First-principles data

initially bare Cu(111), after adsorbing 1.5 Br per nm², removal of one surface atom as Cu(g), 0.66 nm² cell by RPBE//r²SCAN+rVV10 (remark: not checked against measurements; an upper bound) => ΔE_removal at the most favorable site found, with any ligands drawn from the surface 3.52 eV
amorphous InGaZnO4 with 6.0 HF nm⁻² adsorbed on the clean surface, removal of one surface atom as GaF3(g), 1.16 nm^2 surface supercell by HSE06//r²SCAN+rVV10 (remark: not checked against measurements; a rebuilt layer, which a real surface needn't reach; an upper bound; one patch of a glass that a learned potential made) => ΔE_removal at the most favorable site found, with any ligands drawn from the surface 3.95 eV
previously adsorbate-free (110) face of rutile-structure TiO2 loaded with 7.8 HF per square nanometer, removal of one surface atom as TiF4(g), 1.15 nm^2 surface supercell by r²SCAN+rVV10 (remark: not checked against measurements; a rebuilt layer, which a real surface needn't reach; an upper bound; sensitive to the slab's thickness) => ΔE_removal at the most favorable site found, with any ligands drawn from the surface 2.20 eV
initially bare MgO(100), after replacing 2.8 O per nm² by 2 Cl each, removal of one surface atom as MgCl2(g), 1.41 nm^2 surface supercell by r²SCAN+rVV10 (remark: not checked against measurements; a rebuilt layer, which a real surface needn't reach; an upper bound) => ΔE_removal at the most favorable site found, with any ligands drawn from the surface 2.57 eV
Br adsorbed on clean Au(100), coverage 11.9 nm⁻², removal of one surface atom as AuBr3(g), 1.34 nm^2 surface supercell by rev-vdW-DF2//r²SCAN+rVV10 (remark: not checked against measurements; a rebuilt layer, which a real surface needn't reach; an upper bound) => ΔE_removal at the most favorable site found, with any ligands drawn from the surface 2.00 eV
initially bare wurtzite ZnO(10-10) with 0.7 O/nm² each replaced by 2 Cl, removal of one surface atom as ZnCl2(g), 1.34 nm^2 surface supercell by RPBE//r²SCAN+rVV10 (remark: not checked against measurements; an upper bound) => ΔE_removal at the most favorable site found, with any ligands drawn from the surface 1.74 eV
initially bare Ag(111), after adsorbing 6.9 I per nm², removal of one surface atom as AgI(g), 0.86 nm² cell by r²SCAN+rVV10 (remark: not checked against measurements; a rebuilt layer, which a real surface needn't reach; an upper bound) => ΔE_removal at the most favorable site found, with any ligands drawn from the surface 2.32 eV
initially bare Si0.5Ge0.5(100), with buckled dimers (p(2×2)), after adsorbing 6.5 Br per nm², removal of one surface atom as GeBr4(g), 1.23 nm^2 surface supercell by RPBE//r²SCAN+rVV10 (remark: not checked against measurements; an upper bound; one random arrangement of the alloy) => ΔE_removal at the most favorable site found, with any ligands drawn from the surface 4.57 eV